Computed values

We ran r²SCAN+rVV10 on a surface Mo atom (bonded to 10 Mo, and to 2 C of the adsorbate; 0.2 Å above the adsorbate-free surface's top heavy atom) beside intact adsorbed pyrrole on uncovered (110) face of molybdenum (coverage 0.89 × 10¹⁴ cm⁻²) and found that its shortest bond length Mo-Mo is 2.67 Å, its longest bond length Mo-Mo is 3.23 Å, its shortest bond length Mo-C (to the adsorbate) is 2.45 Å and its longest bond length Mo-C (to the adsorbate) is 2.46 Å.